DFT results

wurtzite AlN (P63mc), Ca on Al's site, charge +1, spin 1, about Cs symmetry, nucleus: Al with 4 N at 1.85 to 1.94 Å, 1.94 Å from the atom with the most spin, mean of 2 alike; DFT-HSE06 (remark: the isotropic part lacks core polarization); principal ²⁷Al hyperfine value (smallest in size): -10.2 MHz; principal ²⁷Al hyperfine value (middle in size): -11.5 MHz; principal ²⁷Al hyperfine value (largest in size): -11.8 MHz